First-principles data

r²SCAN gives As substituting for S (site 1 of 5) in 15R-ZnS (R3m) (1 in 15) a substitution energy E_sub of 2.79 eV.
r²SCAN gives the ordered Mg0.5Cd0.5Te(11-20) surface (R3m) (9.2 Å film) a VBM depth below vacuum of 5.81 eV.
PBEsol predicts that a neutral Sr-site vacancy (4-fold site) in Sr5Pb3F (Fmmm) (36-atom cell) has a density of states within about 0.4 eV of the Fermi energy of 0.602 states/eV per atom.
rVV10 gives a Sb-on-Si substitution in Co2HfSi2 (I4/mmm) (1 in 10) (remark: doubtful: it includes the strain energy of another functional's geometry) a substitution energy E_sub of 2.54 eV.
r²SCAN predicts that ordered LaAl2Sn1.5Si0.5 (Amm2) has an E_f of -0.27 eV per atom.
r²SCAN gives Ca3SbBr3 (Pm-3m) a unit-cell edge length a of 6.110 Å, a density ρ of 3.507 g/cm3, an avg. NN distance rNN of 3.055 Å and an average distance d_avg from Ca to the 6 nearest atoms of 3.055 Å.
HSE06 predicts that a neutral Nb-site vacancy (site 4 of 4) in HfTaNb6 (Amm2) (32-atom cell) has a density of states within about 0.4 eV of the Fermi energy of 1.062 states/eV per atom.
LDA predicts that the Ba2PtNi(11-20) surface (R3m) (4.3 Å film) (remark: doubtful: the smearing may have much effect on the result) has a net magnetic moment μ of 0.00 μB per atom.
vdW-DF2 gives a Hg-on-Tl substitution in SrTl2O2 (R-3m) (1 in 14) (remark: doubtful: it includes the strain energy of another functional's geometry) a substitution energy E_sub of 1.72 eV.
revTPSS gives Ga2NbPO8 (P-4) (remark: doubtful) a hole eff. mass (directional harmonic avg.) of 6.717 mₑ.
PBEsol predicts that the Ti3Pd2(101) surface (P4/mmm) (5.6 Å film) has an avg. NN distance rNN of 2.617 Å, a vertical distance between the film's topmost and bottommost nuclei of 4.911 Å and a closest atom–atom distance of 2.493 Å.
SG4 predicts that an Ag-on-Pt substitution in SrPtAl6 (P4/mmm) (1 in 4) has a substitution energy E_sub of 2.50 eV.